Calculations on Sc2PdGa2 (space group P4/mbm) with r²SCAN yield an interband ε_2 at 0.5 eV of 28, an interband ε_2 at 0.75 eV of 43, an interband ε_2 at 1 eV of 40, an interband ε_2 at 1.25 eV of 22, an interband ε_2 at 1.5 eV of 18 and an interband ε_2 at 2 eV of 20. With r²SCAN, we obtain for Ba2RhAu3Sn4 (space group P-4m2) a D(E_F) with spin-orbit interaction of 0.55 per eV per atom.